Computed values

We ran r2SCAN meta-GGA on the (101) surface of Ti4N5 (C2/m) and found that its γ_surf is 1.30 J/m².

When Mg32TeSe25S6 (11-23) (R3m, rhombohedral) is calculated with r2SCAN meta-GGA, the γ_surf is 0.60 J/m².

We ran r2SCAN+U+rVV10 on Cu11O12 (001) (P-1, triclinic) and found that its γ_surf is 0.40 J/m².

We ran r2SCAN meta-GGA on YSbSi2As8Te6 (001) (P-1, triclinic) and found that its γ_surf is 0.03 J/m².

We ran r2SCAN+rVV10 on Ba4GeTe2 (100) (I-42d, tetragonal) and found that its γ_surf is 0.56 J/m².

When BaPt12 (110) (I4/mmm, tetragonal) is calculated with r2SCAN meta-GGA, the γ_surf is 1.48 J/m².

When the (100) surface of Na2AgSb (Cmcm) is calculated with r2SCAN+rVV10, the γ_surf is 0.42 J/m².

We ran r2SCAN meta-GGA on antifluorite Li2S (111) and found that its γ_surf is 0.39 J/m².

When Al5GeP4 (11-23) (R3m, rhombohedral) is calculated with GGA-PBEsol, the γ_surf is 0.90 J/m².

When ordered In0.75Al0.25N (111) (I-42m, tetragonal) is calculated with r2SCAN+rVV10 (remark: may be polar), the γ_surf is 2.35 J/m².

When Na22Ge4S9 (001) (P1, triclinic) is calculated with r2SCAN meta-GGA, the γ_surf is 0.15 J/m².

When CsRbPtGe2 (001) (P-1, triclinic) is calculated with r2SCAN+rVV10, the γ_surf is 0.35 J/m².

We ran r2SCAN meta-GGA on Sr2Sc3Ge4 (011) (Pnma, orthorhombic) and found that its γ_surf is 0.98 J/m².

We ran r2SCAN meta-GGA on La2Ru3Ge5 (010) (Ibam, orthorhombic) and found that its γ_surf is 1.12 J/m².

When cinnabar-type HgSe (10-10) (P3_221, trigonal) is calculated with r2SCAN+rVV10, the γ_surf is 0.32 J/m².

When SrZrSe3 (001) (Pnma, orthorhombic) is calculated with r2SCAN meta-GGA, the γ_surf is 0.52 J/m².

We ran r2SCAN meta-GGA on NaSr3Fe8As8 (11-1) (C2/m, monoclinic) and found that its γ_surf is 0.66 J/m².

We ran r2SCAN+rVV10 on the (0001) surface of PbS2 (P-3m1) and found that its γ_surf is 0.16 J/m².

When TaP (10-10) (P6_3/mmc, hexagonal) is calculated with r2SCAN meta-GGA, the γ_surf is 1.89 J/m².

When Sr8Hf3Ge5O24 (310) (Pm-3m, cubic) is calculated with r2SCAN meta-GGA, the γ_surf is 1.56 J/m².

We ran r2SCAN meta-GGA on the (210) surface of half-Heusler TiCoSb (F-43m) (no spin) and found that its γ_surf is 2.13 J/m².

When the (010) surface of CaGd3Tb4N8 (Cmmm) is calculated with r2SCAN meta-GGA, the γ_surf is 1.03 J/m².

We ran r2SCAN+rVV10 on the (10-10) surface of ZnBe3Te4 (P3m1) and found that its γ_surf is 0.45 J/m².

When the (001) surface of SrRu2Si2 (I4/mmm) is calculated with r2SCAN meta-GGA, the γ_surf is 1.11 J/m².

We ran r2SCAN+rVV10 on Tl3NbS4 (001) (Pnma, orthorhombic) and found that its γ_surf is 0.32 J/m².

When the (20-21) surface of Cu2NiGe (P-3m1) is calculated with r2SCAN meta-GGA, the γ_surf is 1.20 J/m².

When the (0001) surface of Tl6WO12 (R-3) is calculated with r2SCAN meta-GGA, the γ_surf is 0.53 J/m².

We ran r2SCAN meta-GGA on AgAsO3 (110) (Fd-3m, cubic) and found that its γ_surf is 0.77 J/m².

We ran r2SCAN meta-GGA on RbKSn2O3 (0001) (R-3m, rhombohedral) (remark: may be polar) and found that its γ_surf is 0.46 J/m².

We ran r2SCAN meta-GGA on the (01-11) surface of Ca9Sc2O12 (P-3m1) and found that its γ_surf is 0.81 J/m².

When Na2BeSiSe4 (111) (C2/c, monoclinic) is calculated with r2SCAN meta-GGA, the γ_surf is 0.18 J/m².

When Sc2Ta2W3Re2 (001) (I4/mmm, tetragonal) is calculated with r2SCAN+rVV10, the γ_surf is 0.99 J/m².